With r²SCAN with semicore states, we obtain for an O atom (bonded to 1 Ga and 2 Zn at 1.80 to 1.98 Å) in amorphous InGaZnO4 (cooled at 3 K/ps) (defect-free, quenched sample 7) (remark: such values missed their lab check; a learned potential made the glass) a ¹⁷O quadrupolar coupling constant C_Q of 5.41 MHz.